Calculated properties

| crystal | space group | case | functional | result |
|---|---|---|---|---|
| Sr₂Rh₃Ir₂B₄ | Fmmm, No. 69 | 193Ir Mössbauer spectrum | r2SCAN meta-GGA | δIS (Ir, rel. to Ir metal) 0.94 mm/s |
| La₂NiCuBi₄ | P-4m2, No. 115 | - | r2SCAN+rVV10 | volumetric mass density 9.83 g/cc |
| Ru₂ZrGa | P4/mmm, No. 123 | - | r2SCAN meta-GGA | unsigned quadrupole coupling constant (QCC) of Zr 2.28 MHz; highest nuclear quadrupole resonance frequency of zirconium 0.683 MHz; principal EFG component Vzz at the Ga site 3.48 ×10²¹ V/m²; asymmetry parameter of the electric field gradient at Ga 0.00; unsigned quadrupole coupling constant (QCC) of Ga 14.4 MHz; highest nuclear quadrupole resonance frequency of gallium 7.19 MHz |
| TaNb4C5 | Immm | - | r2SCAN meta-GGA | resistivity × MFP, worst axis 8.21 ×10⁻¹⁶ Ω m² |